First-principles data

## lithium fluoride (No. 225), +1.6% uniaxial deformation along [001], cell otherwise fixed
r²SCAN+D4 results
remark: doubtful
harmonic mean of the directional hole effective masses: 2.509 m_0

## Sc2GaAlO6 (R3)
DFT (LDA) results
remark: doubtful
harmonic mean of the directional hole effective masses: 1.045 m_0

## In2Si2O7 (C2/m), +2.4% uniaxial strain along [100]
PBE+D3 results
remark: doubtful
harmonic mean of the directional hole effective masses: 2.498 m_0

## HfSi$_{4}$C$_{5}$ (No. 8)
DFT-PBE results
harmonic mean of the directional hole effective masses: 0.946 m_0